Computed values

| Crystal | Symmetry | Theory | Volume per atom [Å³/atom] |
|---|---|---|---|
| Pt₂GeSi | Pmc2₁ | PET-OMat-S (machine-learned potential) | 16.1 |
| Mg₃ZnO₄ | P3m1 | rigid-ion Morse (force field) | 12.0 |